First-principles data

Crystal  Symmetry  System  Method  Remark  E_surf [J/m^2]
tetragonal ordered In₀.₅Al₀.₅P  P4̄m2  (112) face  DFT-r2SCAN  -  0.86
tetragonal Pt₅SbTi  P4/mmm  (001) face  DFT-r2SCAN  -  0.61
orthorhombic C₂Cr₂V  Cmcm  (001) face  r2SCAN+rVV10  -  2.72
orthorhombic AgCoSc₂Sn₂  Pmc2₁  (011) face  r2SCAN+rVV10  -  1.25
hexagonal Pd₅Sc  P6/mmm  (112̄0) face  DFT-r2SCAN  perhaps lowered by a distortion  0.98
Sr3Rh2Sn7  Cmmm  (010) surface  DFT-r2SCAN  -  0.62
Cr3Si-type Nb₃Pt  -  (210) face  DFT-PBEsol  -  2.73
hexagonal GaMg₆Sn₂  P6̄2m  (112̄1) face  DFT-r2SCAN  -  0.68
hexagonal Ac₃Pt₅  P6̄2m  (101̄0) face  DFT-r2SCAN  -  1.05
tetragonal ordered In₀.₅Al₀.₅Bi  I4̄2d  (110) face  DFT-PBEsol  -  0.39
triclinic O₃₂PdZr₁₅  P1  (1̄13) face  DFT-r2SCAN  may be polar  1.25
pyrite-type CdSe₂  -  (210) face  r2SCAN+rVV10  -  0.51
cubic AlLa₃  Pm3̄m  (211) face  DFT-r2SCAN  -  0.89
orthorhombic diruthenium phosphide  Pnma  (100) face  DFT-r2SCAN  -  2.17
rhombohedral Sb₃Sn  R3m  (101̄7) face  r2SCAN+rVV10  -  0.50
orthorhombic AsHfSe  Immm  (011) face  r2SCAN+rVV10  -  0.73